Simulation summary

Crystal & System & Functional & Remark & Energy barrier measured from the adsorbed state [eV] & Apparent activation energy (TS relative to the separated reactants) [eV] & Reverse barrier from the adsorbed products [eV] \\
\hline
alpha-cristobalite SiO$_2$ (101) surface, single silanol coverage 4.9 /nm² & reaction O-Sb(OEt)2* + Se(SiMe3)2 → O-Sb(OEt)(Se(SiMe3))* + SiMe3(OEt) (ligand swap with a co-reactant; following O-H* + Sb(OEt)3 → O-Sb(OEt)2* + EtOH; the grafted Sb is bonded to one O of the surface), 1.63 nm² supercell & HSE06-D3(BJ)//r2SCAN+rVV10 & not checked against measurements & 1.13 & 0.16 & 0.78 \\